First-principles data

## Hf$_3$Ge$_2$ deposited on Ge(110)
r2SCAN meta-GGA results
interface energy: 1.20 J/m²

## WN on ZnTe(110)
r2SCAN meta-GGA results
interface energy: -0.62 J/m²

## Y$_2$Au deposited on SiGe(110)
r2SCAN meta-GGA results
interface energy: -0.80 J/m²

## Ti$_2$Ga$_3$ deposited on Ge(100)
r2SCAN meta-GGA results
interface energy: 0.79 J/m²

## NbPt$_2$ deposited on Si(111)
r2SCAN meta-GGA results
interface energy: -0.20 J/m²

## VP deposited on AlGaN$_2$(000$\bar{1}$)
r2SCAN meta-GGA results
interface energy: 1.50 J/m²

## ScIn$_3$ deposited on ZnTe(001)
r2SCAN meta-GGA results
interface energy: 0.10 J/m²

## NiSi deposited on ZnTe(001)
r2SCAN meta-GGA results
interface energy: 1.57 J/m²

## ZrCr$_2$ deposited on N-terminated diamond(111)
r2SCAN meta-GGA results
interface energy: 0.93 J/m²

## Ru2Si on ZnSe(110)
r2SCAN meta-GGA results
interface energy: 1.02 J/m²

## NbRh deposited on InAs(100)
r2SCAN meta-GGA results
interface energy: 0.64 J/m²

## Nb$_3$Ge deposited on O-terminated diamond(110)
r2SCAN meta-GGA results
interface energy: -3.06 J/m²

## Ni$_3$Sn$_4$ deposited on CdS(10$\bar{1}$0)
r2SCAN meta-GGA results
interface energy: 0.82 J/m²

## TiPt$_3$ deposited on 6H-SiC(000$\bar{1}$)
r2SCAN meta-GGA results
interface energy: 0.96 J/m²

## Mo$_3$Si deposited on Cd$_2$SeTe(001)
r2SCAN meta-GGA results
interface energy: 1.63 J/m²

## ScGa$_2$ deposited on CdSe(000$\bar{1}$)
r2SCAN meta-GGA results
interface energy: -0.32 J/m²

## Y2C on ZnS(001)
r2SCAN meta-GGA results
interface energy: -1.41 J/m²

## TiCu deposited on InAs(110)
r2SCAN meta-GGA results
interface energy: -0.16 J/m²

## Al on BeTe(110)
r2SCAN meta-GGA results
interface energy: 0.70 J/m²

## ZrC deposited on InAlAs$_2$(001)
r2SCAN meta-GGA results
interface energy: 0.32 J/m²

## VSi$_2$ deposited on Si(100), with Sr segregation
r2SCAN meta-GGA results
interface energy: 1.42 J/m²

## ScRh3 on c-BN(001)
r2SCAN meta-GGA results
interface energy: 3.49 J/m²

## Ta$_2$Ni deposited on N-terminated diamond(100)
r2SCAN meta-GGA results
interface energy: 2.44 J/m²

## α-FeSi$_2$ deposited on GaAs(100)
r2SCAN meta-GGA results
interface energy: 2.04 J/m²

## NiAl deposited on AlN(000$\bar{1}$)
r2SCAN meta-GGA results
interface energy: 2.21 J/m²

## Ba deposited on ZnO(10$\bar{1}$0)
r2SCAN meta-GGA results
interface energy: -4.53 J/m²

## Mg deposited on GaAs(100)
r2SCAN meta-GGA results
interface energy: -0.12 J/m²

## TiSi on Si(001), with segregated Se
r2SCAN meta-GGA results
interface energy: 1.42 J/m²

## Ni3Sb on AlN(10-10)
r2SCAN meta-GGA results
interface energy: 1.92 J/m²

## Eu deposited on β-Ga$_2$O$_3$(001)
r2SCAN meta-GGA results
interface energy: -4.46 J/m²

## La$_3$Se$_4$ deposited on Si(111)
r2SCAN meta-GGA results
interface energy: 0.80 J/m²

## C$_{49}$-TiSi$_2$ deposited on ZnTe(001)
r2SCAN meta-GGA results
interface energy: 0.88 J/m²